formula; symmetry; functional; colour CIELAB (L*); colour CIELAB (a*); colour CIELAB (b*); colour CIELAB (C*)
Sr3Ga4Ge4 (strontium gallium germanide); C2/m; DFT-r2SCAN; 75; 1; -1; 1
Sc2Ti3TaN6 (scandium titanium tantalum nitride); C2/m; DFT-r2SCAN; 87; -7; 56; 56
La6GeAs3Cl2; C2/m; r²SCAN+rVV10; 57; 2; -8; 8
Fe-Rh-Zn-Al compound FeRh4ZnAl2; P4/mmm; DFT-r2SCAN; 78; 0.00; 1; 1